Calculated properties

We ran HSE06 ΔSCF on a Zn atom (bonded to 3 O at 1.95 to 2.10 Å and 2 F at 2.07 to 2.17 Å; bonded to the added F; 1.1 Å into the amorphous InGaZn4O7 from the interface) at an O vacancy with added 2 F (charge 0; 1.3 Å into the amorphous InGaZn4O7 from the interface) in a stack of amorphous InGaZn4O7 with an amorphous HfO2 overlayer (remark: atoms' shifts narrowly missed their lab check; one small model of the interface) and found that its XPS binding-energy shift of Zn 2p from the same atom's defect-free value is 0.43 eV.
We ran PBEsol ΔSCF on r2SCAN geometries on zinc-site lead (Pb_Zn) in zinc-blende ZnS [F-43m] (charge +2, atom: Zn with 4 S at 2.30 to 2.42 Å, 3.9 Å from the defect) (remark: such values missed their lab check, which had only other elements) and found that its ΔE_B(Zn 2p) relative to the perfect crystal is 0.77 eV.